We ran r²SCAN with HSE06's shift on amorphous Ta56Nb44 oxide (remark: a learned potential made the glass) and found that its theoretical Tauc gap is 4.416 eV and its n at 633 nm is 2.106.